{"formula": "gallium arsenide", "case": "gallium antisite on the arsenic site paired with a zinc dopant on a gallium site, charge 0, spin 1/2, about Cs symmetry, nucleus: As with 4 Ga at 2.45 to 2.46 Å, 4.02 Å from the atom with the most spin, mean of 2 alike", "xc": "PBEsol on HSE06 geometries", "remark": "probably depends on the cell's size; the isotropic part lacks core polarization; in a test radical the isotropic part was over 25% off the all-electron value", "isotropic hyperfine coupling to arsenic-75 [MHz]": 24.3, "axial component T of the As-75 hyperfine tensor (A∥ = a_iso + 2T) [MHz]": 20.8}